Simulation summary

barium gold phosphide (Ba₂AuP) [No. 160], As_P center, 1/7 substitution; HSE06; computed widest gap near the Fermi level: 1.340 eV; computed gap between filled and empty levels: 1.340 eV
intermetallic PtAu₂ [No. 139]; revTPSS; density of states within about 0.4 eV of the Fermi level: 0.481 states/eV per atom
HgZn2Se3 [Cc], (010) surface, 18.5 Å film; PET-OMat-S (machine-learned potential); surface energy: 0.2 J/m2
Co3PdPtNi3 [Fmmm]; PET-OMat-S (machine-learned potential); volume: 12 Å³/atom
ordered In₀.₅Ga₀.₅P₀.₂₅Sb₀.₇₅ [No. 156], In_Ga⁰ center (next to 1 P and 3 Sb), 32 atoms per supercell, pure elements as reference; OFR2 (remark: doubtful: it includes the strain energy of another functional's geometry); formation energy: 0.1 eV
Bi3SbS6 [Cmc21]; sX-LDA; computed smallest direct gap: 1.752 eV
(010) CdSnAsSb surface [No. 9], slab thickness = 9.0 Å; HSEsol; ionization energy: 5.2 eV
W₃GeSi₅ [No. 42]; PET-OMat-S (machine-learned potential); bulk modulus: 207 GPa
phi-AgIn₂ [No. 140], Ni_In center, 1/16 substitution; r2SCAN; lattice constant a: 6.906 Å; lattice constant c: 5.611 Å; mean distance from the doped site to its 15 nearest neighbours: 3.391 Å; change in volume per atom: -0.807 %
Y2Au2ZnHg2 [Cm]; LDA; computed band gap: 0.0 eV
intermetallic TiTa₂Mo [No. 71], Zr_Ta center, 1/18 substitution; r2SCAN; lattice constant a: 3.257 Å; lattice constant b: 4.637 Å; lattice constant c: 9.127 Å; mean distance from the doped site to its 14 nearest neighbours: 3.040 Å; change in volume per atom: 0.708 %
intermetallic Sc₄Co₃Zn [No. 123], In_Zn center, 1/4 substitution; r2SCAN; density of states within about 0.4 eV of the Fermi level: 0.501 states/eV per atom; spin polarisation near the Fermi level: 16.27 %; largest spin moment on one atom: 1.290 μB
cesium yttrium manganese bromide (CsYMnBr₆) [No. 149], (112̄0) surface plane, slab thickness = 7.0 Å; r2SCAN; net magnetic moment: 0.6 μB/atom
palladium selenide (Pd₃Se₈) [No. 148], Hᵢ⁰ center, 44 atoms per supercell, pure elements as reference; PBEsol; formation energy: 0.6 eV
(100) intermetallic Pd₃Cu₇ surface [No. 12], slab thickness = 19.3 Å; HISS; computed band gap: 0.0 eV
lanthanum cobalt platinum germanide (La₂CoPtGe₄) [No. 38]; HSE12s; density of states within about 0.2 eV of the Fermi level: 0.364 states/eV per atom
BaLaCuS3 [Pnma], Zn substituting for Cu, 1 in 8; optPBE-vdW (remark: doubtful: it includes the strain energy of another functional's geometry); substitution energy: 0.5 eV
La₃CSb [No. 221], Sr_La center, 1/24 substitution; SCAN+rVV10; density of states within about 0.4 eV of the Fermi level: 0.653 states/eV per atom
CsRb4I5 [Immm], (100) surface, 7.8 Å film; r2SCAN; surface energy: 0.2 J/m2
(100) intermetallic Zr₃FeCu surface [No. 12], slab thickness = 11.8 Å; HSE06; density of states within about 0.2 eV of the Fermi level: 0.575 states/eV per atom
titanium tantalum niobium carbide (TiTa₂Nb₃C₃) [No. 146], Vac_Ti⁰ center, 36 atoms/cell; r2SCAN+D3(BJ); density of states within about 0.4 eV of the Fermi level: 0.521 states/eV per atom
LiSc2TaO6 [R3]; optB86b-vdW; computed widest gap near the Fermi level: 4.263 eV; computed gap between filled and empty levels: 4.263 eV
lanthanum iridium silver antimonide (La₂Ir₃AgSb₄) [No. 115], Pt_Ir center (4-fold site), 1/12 substitution; HSE06; density of states within about 0.4 eV of the Fermi level: 0.333 states/eV per atom
(101̄0) intermetallic MgCu₂ surface [No. 194], slab thickness = 4.3 Å; r2SCAN+D3(BJ)-ATM; surface energy: 1.5 J/m2